DFT results

crystal; space group; system; method; remark; result; measured
HfMoN2; P-6m2, hexagonal; -; DFT (PBE); -; "a-axis lattice constant 3.005 Å; c-axis length 5.561 Å; crystal density 11.55 g/cc; average nearest-neighbor distance 2.203 Å; mean bond length at the Mo site for 6-fold coordination 2.182 Å"; -
In2Te3; -; sheet; rVV10; -; work function 5.4 eV; -
ZnSiO3; C2/m; -; DFT (PBE); -; formation energy -2.0 eV per atom; ZnSiO3 (phase not stated): formation enthalpy = -1260 kJ/mol (298 K)
Co3Fe; Pmm2, orthorhombic; -; DFT (PBE); -; volume 11 Å3/atom; -
CoCuPt; Imm2, orthorhombic; -; LDA (VWN); -; calculated energy gap 0.0 eV; -
WS2; -; sheet, two layers, parallel, S over W; DFT (PBE); doubtful; electron affinity (EA) 3.9 eV; -
Cu2OS; P-4m2, tetragonal; -; MACE-MPA-0 (machine-learned potential); -; "G_VRH 13.43 GPa; VRH Young's modulus 38.51 GPa; maximum phonon frequency at Γ (simulation cell) 412.2 cm^-1; Poisson's ratio (Voigt–Reuss–Hill average) 0.434; polycrystalline P-wave velocity 4.689 km/s; shear sound speed (polycrystalline) 1.605 km/s"; -
Ge2N2O; Cmc21; -; PBE+D3(BJ); -; hole effective mass (harmonic mean over directions) 1.545 mₑ; -
CFLa2; R-3m, rhombohedral; -; DFT (PBEsol); -; "a-axis lattice constant 3.764 Å; c-axis length 18.55 Å; crystal density 6.762 g/cc; average nearest-neighbor distance 2.634 Å; mean bond length at the La site for 6-fold coordination 2.668 Å"; -
NbSe2; -; sheet; PBE+D3(BJ); -; "a-axis lattice constant 3.429 Å; average nearest-neighbor distance 2.599 Å; thickness between the outermost atoms 3.367 Å"; -
MoSSe; -; sheet; hybrid DFT (HSE06); -; calculated energy gap 2.2 eV; -
ordered Si0.5Ge0.5S2; Pbcm, orthorhombic; superlattice, 2/2 stacking; PBE+D3(BJ); -; effective mass of electrons 0.82 mₑ; -
ScBiSe2Te; -; sheet, two layers, parallel, Te over Sc; DFT (LDA); doubtful; electron affinity (EA) 6.2 eV; -
Cl2Co; -; sheet, bilayer, 180° twist, Cl above subsurface Cl; rev-vdW-DF2; -; ionization energy 6.4 eV; -
ordered In0.5Ga0.5Te; -; sheet, two monolayers in the same orientation, tellurium above tellurium; PBE+D3(BJ); doubtful; electron affinity (EA) 4.1 eV; -
Ti2FeNiSn2; P-4m2; 2 + 2 superlattice; DFT (PBE); -; net magnetization 0.3 Bohr magnetons per atom; -
L10 PdPt; -; superlattice, 1/1 stacking; DFT (PBEsol); doubtful; DOS within ~0.4 eV of E_F 1.517 states/eV per atom; -
A15 Nb3Pt; Pm-3n, cubic; -; DFT (LDA); -; DOS within ~0.4 eV of E_F 1.114 states/eV per atom; -
Fe4PdRu; Cmme, orthorhombic; superlattice, 2/2 stacking; MACE-MPA-0 (machine-learned potential); -; volume 13 Å3/atom; -
ordered Mo0.5W0.5Re3; P-6m2, hexagonal; superlattice, 1/1 stacking; DFT (PBEsol); -; "crystal density 19.54 g/cc; average nearest-neighbor distance 2.724 Å; a-axis lattice constant 2.757 Å; c-axis length 18.04 Å; mean bond length at the Mo site for 12-fold coordination 2.774 Å; mean bond length at the W site for 12-fold coordination 2.788 Å"; -
PbS2Sn; Pmn21, orthorhombic; superlattice, 2/2 stacking; rev-vdW-DF2; -; volume 26 Å3/atom; -
GePdPtSi; Pm, monoclinic; superlattice, 2/2 stacking; DFT (PBE); -; DOS within ~0.4 eV of E_F 0.268 states/eV per atom; -
MoSe2; -; sheet; PBE+D3(BJ); -; electron affinity (EA) 3.7 eV; -
BaO6SnSrTi; P4mm, tetragonal; superlattice, 1/1 stacking; SevenNet-l3i5 (machine-learned potential); -; volume 13 Å3/atom; -